compound & symmetry & case & method & remark & result \\
\hline
the reaction BH3* → BH2* + H* on Ru(0001) precovered with 11.8 F per nm² & - & 1.02 nm² cell & rev-vdW-DF2 & this method missed its lab check on clean surfaces' barriers; the barrier may be too high, as the path starts above the reactants' lowest state & E_TS − E(separately adsorbed products) 0.93 eV \\
4H-SiC & - & C-site Au (Au_C), 4H, hexagonal C site, charge state +1 & HSE06 (partly with r²SCAN force constants) + T-matrix & not checked against measurements; the defect's scattering is probably a little low; a charged defect's resonance can depend on the cell's size; from a small supercell, whose images affect the defect strongly & lowest-lying phonon scattering resonance frequency, phase-shift derived, sharp or broad 1.4 THz \\
corundum (Al2O3) & - & complex of Al-site Ga and Al-site Ga (Ga_Al–Ga_Al), charge -1, spin 1/2, about C1 symmetry, nucleus: Ga with 4 O at 1.98 to 2.27 Å, part of the defect and with the most spin & DD-PBE0 on HSE06 geometries & this charge is never the stable one; the isotropic part lacks core polarization & ⁶⁹Ga isotropic hyperfine coupling 9332 MHz; Ga-69 dipolar hyperfine constant A_dip (A∥ = A_iso + 2A_dip) 4.20 MHz \\
clean cobalt (0001) surface & - & reaction F* + SiF3* → SiF4 (ligand's removal by a reducing agent's fragment; following SiF4 → SiF3* + F*; the grafted Si is bonded to one Co of the surface), lateral cell area of 0.84 nm² & rev-vdW-DF2//r²SCAN+rVV10 & not checked against measurements & activation energy E_a 0.57 eV; reverse activation energy from the adsorbed products 0.03 eV \\
SiO2/Si(001) at 1.5% biaxial tensile strain & - & Si atom (bonded to 2 O at 1.63 to 1.66 Å and 2 Si at 2.37 to 2.43 Å; 3.8 Å from the defect's centre; 2.1 Å into the Si from the interface) at a Si vacancy (charge 0; 2.1 Å into the Si from the interface) in a stack & PBEsol ΔSCF on HSE06 geometries & atoms' shifts narrowly missed their lab check; one small model of the interface; atoms move off their sites; the frozen core made Si's shifts 12% too large in test molecules & BE(Si 2p) − mean BE(Si 2p inside defect-free Si) 1.46 eV; ΔE_init(Si 2p) relative to the mean binding energy inside the defect-free Si 0.89 eV; core-hole relaxation contribution to the Si 2p photoelectron binding-energy shift, with zero at the mean line inside the defect-free silicon 0.57 eV \\
HfO2 & Pca21 & interstitial O, net spin 0 μB at charge 0 and 1 μB at charge -1 & r²SCAN & a lower electronic state was found; one charge is never the lowest (negative U); such values missed their lab check & relaxation energy in charge state 0, from the equilibrium geometry of charge state -1 2.10 eV; S_HR in charge state 0, from the geometry of charge state -1 42; effective phonon frequency ħΩ for charge state 0 in the 0/-1 configuration coordinate diagram 47 meV; effective phonon frequency ħΩ for charge state -1 in the 0/-1 configuration coordinate diagram 35 meV \\
MoSi2 & I4/mmm & substitutional Mo on the Si sublattice paired with a single Si vacancy & r²SCAN & this method missed its lab check on diffusion in compounds; uses lower magnetic states in which it wasn't relaxed; may not be converged with the cell's size & E_f,eff (300 °C, stoichiometric composition) 5.70 eV \\
Ga3AlP4 & P-43m & Al-site Y (Y_Al), chemically ordered alloy & DD-RSH-CAM & - & nearest-neighbor Y-P distance (charge state 0) 2.63 Å; Y off-site displacement, q = 0 0.04 Å \\
SiH3* on CsCl-structured RuSi(110), Ru/Si-terminated, precovered with 8.2 Si nm⁻² & - & lateral cell area: 0.97 nm² & r²SCAN+rVV10//rev-vdW-DF2 & the same calculation in rev-vdW-DF2 missed its lab check on clean surfaces; a pose with a barely broken bond is lower; an adsorbed state may be short-lived & reaction energy of formation from gaseous SiH4 and gaseous H2 -0.80 eV; change in E_ads with respect to the pristine surface (positive = less strongly bound) 0.66 eV \\
gaseous AsMe2(iPr) & - & name: isopropyldimethylarsine & binary-encounter-Bethe (BEB) theory on G0W0 levels//ωB97X-D3(BJ) & not checked against measurements & 70 eV total electron ionisation (EI) cross-section 20.0 Å²; 100 eV total electron ionisation (EI) cross-section 19.1 Å²; 200 eV total electron ionisation (EI) cross-section 14.6 Å²; 500 eV total electron ionisation (EI) cross-section 8.37 Å²; 1000 eV total electron ionisation (EI) cross-section 5.02 Å² \\
the reaction Ir(cyclo[CCHCHCHCH])(CH2CHCHCH2)* → Ir(CH2CHCHCH2)* + cyclo[CCHCHCHCH]* on Ir(100) & - & - & optB88-vdW//rev-vdW-DF2 & this method puts whole depositions too far uphill; an adsorbate's ring lies on the surface, and has nearly left its metal & reaction energy relative to isolated adsorbed species, without coadsorbate interactions 0.34 eV \\
a free-standing (010) film of 6 cation layers cut from brookite (Pbca) TiO2 & - & indexed on a 9.2 × 5.4 × 5.1 Å cell, with 5 H2O taken up on each face per 47 Å² cell & one-shot HSE06 on r²SCAN+rVV10 orbitals and geometries & not checked against measurements; some molecules are loosely bound and turn easily; sensitive to the arrangement of H; one-shot gaps come out too wide in this compound; the k-mesh can miss a band edge & electron affinity measured from the bulk E_C to the mean of the two surface vacuum levels 3.56 eV \\
gas-phase dissociation Cu(nacnac)(C2H4)⁺ → Cu(nacnac)⁺ + C2H4 & - & nacnac: N,N'-dimethyl-2,4-pentanediiminato & ωB97M-V//ωB97X-D3(BJ) & not checked against measurements & ΔE of dissociation at 0 K 1.50 eV \\
interstitial F in amorphous In-Ga-Zn-O with an In:Ga:Zn atomic ratio of 3:1:2 & - & site where it relaxes to a fluoride ion in the -1 charge state, d(F–In) = 2.27, 2.28, 2.44 Å, E_F = E_C, μ_F = ½E(F2) & DD-PBE0 & a learned potential made the glass; not checked against measurements; one site in one model; includes a lasting rearrangement of the glass & formation energy in charge state -1 -3.17 eV \\
tetragonal (P42/nmc) ZrO2 with Ca on 6.25% of the cation sites and W on 6.25% of the cation sites & - & stress-free, one quasi-random Zr28Ca2W2O64 cell & r²SCAN+rVV10 & - & mean q_B(W) 3.13 e \\
gaseous VOCl2 & - & name: dichlorooxovanadium & binary-encounter-Bethe (BEB) theory on Hartree-Fock orbitals with an ωB97M-V threshold & not checked against measurements; its ionization threshold is unsure; Hartree-Fock's electronic state differs from DFT's, so it's rougher & 12 eV total electron ionisation (EI) cross-section 0.0788 Å² \\
Al(CH3CH(CH2)CH3)(iPr-amd) adsorbed on Al/Cu-terminated θ-CuAl2(101) & - & iPr-amd: N,N'-diisopropylacetamidinate & rev-vdW-DF2 & - & longest intra-adsorbate C-N bond length 1.51 Å \\
amorphous In-Ga-Zn-O (In:Ga:Zn = 4:1:1) & - & O atom (bonded to 3 In and 1 Zn; 2.02 Å from the defect) at an O vacancy holding two H (charge +2; as one H on metal and a hydroxyl; the missing O was bonded to 3 In; nearest metals In at 2.1 Å, In at 2.1 Å, In at 2.2 Å, In at 3.0 Å and In at 3.5 Å) & LAK on r²SCAN geometries & such values missed their lab check; a learned potential made the glass; the structure isn't a minimum in HSE06; the sign means little, as η is near 1 & oxygen-17 quadrupolar coupling C_Q 1.82 MHz \\
Ge(111) with a monolayer of H (one on each outermost Ge atom) & - & etch step (*Ge)GeF3 + HF(g) + H2O(g) → *GeH + GeF4(g) + H2O(g) (HF breaking the last Ge-Ge back bond, with H2O as the proton's relay; once the site has reacted with 2 HF), 1.25 nm² slab model & transition-state theory on rev-vdW-DF2//r²SCAN+rVV10 & r2SCAN+rVV10 missed its lab check on barriers; a barrierless path may exist; a lower path may exist; other bonds change too; the products lie above the transition state & log base 10 of the per-second reaction rate constant of the adsorbed species at 25 °C -18.7; log base 10 of the per-second reaction rate constant of the adsorbed species at 250 °C -5.7; log base 10 of the per-second reaction rate constant of the adsorbed species at 600 °C 1.2 \\
polar orthorhombic (Pca21) ZrO2 with Al on 3.12% of the cation sites and H on 1.56% of the anion sites & - & stress-free, one quasi-random Zr31AlO63H cell & r²SCAN+rVV10 & - & effective coordination number of hydrogen 2.9; average bond distance of H to its bonded neighbors 2.062 Å \\
AlN & - & complex of Al-site Si and Al-site Ti (Si_Al–Ti_Al), charge -1, spin 3/2, about C1 symmetry, nucleus: Si with 4 N at 1.68 to 1.79 Å, part of the defect, 3.21 Å from the atom with the most spin & HSE & the isotropic part lacks core polarization & eigenvalue of A(²⁹Si) closest to zero -29.6 MHz; ²⁹Si A-tensor principal component of second-largest magnitude -30.5 MHz; ²⁹Si HF tensor principal value A_ii (largest in magnitude) -32.4 MHz \\
diamond cubic Si & Fd-3m & Au on Si's site next to In on Si's site, charge -1, spin 1/2, about Cs symmetry, nucleus: Si with 4 Si at 2.36 Å, 3.82 Å from the atom with the most spin, mean of 2 alike & HSE & the isotropic part lacks core polarization & eigenvalue of A(²⁹Si) closest to zero -18.7 MHz; ²⁹Si A-tensor principal component of second-largest magnitude -19.4 MHz; ²⁹Si HF tensor principal value A_ii (largest in magnitude) -30.8 MHz \\
MoCl5 on clean GaN(10-10) & - & molecular adsorbate, areal density 1.01 nm⁻² & r²SCAN+rVV10 & partly dissociated, with a bond stretched by over 18%; at best metastable, as a reacted form is lower in r2SCAN+rVV10 & total Bader charge summed over the adsorbate atoms, net of nuclear charge -0.84 e; E_vac(after adsorption) − E_vac(before adsorption) 0.97 eV; absolute Hirshfeld spin moment of the adsorbate 1.78 μ_B \\
amorphous In-Ga-Zn oxide (In:Ga:Zn = 3:2:1) & - & H atom (neighbours In at 1.69 Å (which has 4 O); nearest O at 2.07 and 2.71 Å) at an O vacancy holding one H (charge -1; as H on metal; the missing O was bonded to 2 In and 2 Ga; nearest metals Ga at 1.6 Å, Ga at 1.7 Å, In at 2.5 Å, In at 2.9 Å and In at 3.5 Å) & HSE06 on r²SCAN geometries & such values missed their lab check, which had only other elements; a learned potential made the glass; metals trap two of the electrons, and in HSE06 such forms are almost never as stable as charge +1; includes a lasting rearrangement of the glass & C_Q (e²qQ/h) of ²H 0.069 MHz; EFG asymmetry parameter η 0.06 \\